DFT results

Task: estimate the r2SCAN result for Ca2Ni3RuGe4 (space group P-4m2, no. 115).
Answer: ⟨q_Bader⟩(Ca) 1.40 e, ⟨q_Bader⟩(Ni) -0.43 e, ⟨q_Bader⟩(Ru) -0.55 e and ⟨q_Bader⟩(Ge) -0.24 e

Q: What does r2SCAN give for TaCoRhPd (space group Pmmm, no. 47)?
A: The average Bader volume of Ta is 12.7 Å³, the average Bader volume of Co is 11.7 Å³, the average Bader volume of Rh is 16.0 Å³ and the average Bader volume of Pd is 15.7 Å³.

Q: What does r²SCAN+rVV10 give for C6H6CdN8O4 (space group C2/c, no. 15)?
A: The elastic stiffness constant C44 is 12.7 GPa, the elastic stiffness constant C55 is 11.5 GPa, the elastic stiffness constant C66 is 11.6 GPa, the elastic stiffness constant C15 is 9.0 GPa, the elastic stiffness constant C25 is 0.6 GPa and the elastic stiffness constant C35 is 4.3 GPa.

Q: What does HSE06 give for Cs4PuCl7 (space group C2/m, no. 12)?
A: The theoretical band-gap energy is 3.49 eV.

Task: estimate the r²SCAN+U result for Gd4Fe4O11 (space group P1, no. 1).
Answer: magnetic moment per atom 0.00 Bohr magnetons per atom

Q: What does r2SCAN give for VRh2Pt (space group Amm2)?
A: The lightness (L*) is 88, the a* coordinate in CIELAB color space is -1, the CIE b* is -1 and the C* (CIELAB color) is 1.

Task: estimate the r²SCAN+rVV10 result for YOCl (space group R-3m).
Answer: electron density-of-states effective mass 3.9 mₑ, effective conduction band density of states (300 K) 2e+20 cm^-3, CB1–CB2 separation 1.45 eV, effective mass (holes) 2.7 mₑ, hole DOS effective mass 4.0 mₑ and effective density of states in the valence band at 300 K 2e+20 cm^-3

Q: What does r²SCAN+rVV10 give for C12H28N2O4Pd (space group P-1, no. 2)?
A: The effective mass of holes in the a direction is 13 mₑ.

Task: estimate the r²SCAN+rVV10 shifted to the HSE06 gap result for Tl2US2F2 (space group C2/m, no. 12).
Answer: refractive index in the long-wavelength limit 2.48, high-frequency dielectric constant ε_∞ 6.14, refractive index at 589 nm 2.81, static electronic birefringence 0.399, optical anisotropy Δn (589 nm) 0.666 and lowest photon energy with direct absorption coefficient α_dir ≥ 1 μm⁻¹ 1.84 eV

Task: estimate the r²SCAN+rVV10 result for BiInS3 (space group P21/m).
Answer: average Bader volume of Bi 22.1 Å³, average Bader volume of In 15.2 Å³ and average Bader volume of S 28.9 Å³

Task: estimate the r2SCAN result for MgCd2F6 (space group P4_2/mnm, no. 136).
Answer: d_NN(Mg–F) 2.00 Å and d_NN(Cd–F) 2.20 Å

Q: What does r2SCAN give for Sc2PtZn3 (space group Fmmm, no. 69)?
A: The unscreened intraband plasma energy is 4.25 eV, the smallest eigenvalue of the unscreened plasma frequency tensor is 3.33 eV, the lowest volume plasmon energy E_p is 7.37 eV, the Q_LSP (−ε′/ε″) at 633 nm is 0.53, the α_s (opaque sample) is 38 % and the T_vis of a 10 nm film is 35 %.